In the lab, the (110) surface of GaP (F-43m) shows a surface energy of 1.9 J/m² (zinc-blende, (110) face). At the DFT (LDA) level, the zincblende GaP(1 1 0) surface (7.7 Å film) shows a surface energy σ of 0.97 J/m^2.

At the DFT-r2SCAN level, Ta substituting for Nb (site 1 of 2) in Nb2VN3 (space group P-6m2) (8.33% Ta) shows a DOS within ~0.4 eV of E_F of 0.166 states/eV per atom.

According to WC, TaRu3 (space group #221) has a DOS within ~0.4 eV of E_F of 1.112 states/eV per atom.

According to r²SCAN+rVV10, the V_Mo^× defect (site 2 of 2) in CaPbMo2O8 (space group #82) (24-atom cell) has a net spin magnetization integrated over the cell of 2 Bohr magnetons and a largest local magnetic moment (spin contribution) of 0.799 Bohr magnetons.

According to DFT-PBEsol, the ordered Ga0.8Al0.2Sb(11-20) surface (space group #160) (6.5 Å film) has a mean nearest-neighbour distance of 2.647 angstrom, a film thickness (nucleus to nucleus) of 4.883 angstrom and a shortest nearest-neighbor distance of 2.632 angstrom.

According to DFT-r2SCAN, the Cl_O defect (6-fold site) in Sr2HfRuO6 (space group #87) (8.33% Cl) has a DOS within ~0.4 eV of E_F of 0.226 states/eV per atom, a spin polarization near E_F of -93.18 %, a net spin magnetization integrated over the cell of 3 Bohr magnetons and a largest local magnetic moment (spin contribution) of 1.389 Bohr magnetons.

According to DFT-PBE, the Ge_B defect in Na3BN2 (space group #14) (1 in 4) has a substitution energy of 3.74 eV.

According to PBE+D3(BJ), the Bi_W defect in WVS2Se2 (space group #156) (1 in 4) has a DOS within ~0.4 eV of E_F of 0.504 states/eV per atom, a spin polarization near E_F of -16.69 %, a net spin magnetization integrated over the cell of 2.546 Bohr magnetons and a largest local magnetic moment (spin contribution) of 0.620 Bohr magnetons.